crystal  space group  method  absorption cross section per particle volume (C_abs/V) for a small sphere immersed in water, 400 to 700 nm [μm²/μm³]  absorption cross section per particle volume (C_abs/V) for a small sphere immersed in water, 700 to 1350 nm [μm²/μm³]
NiIr5Ga4  P4/mmm  r2SCAN  13  4.6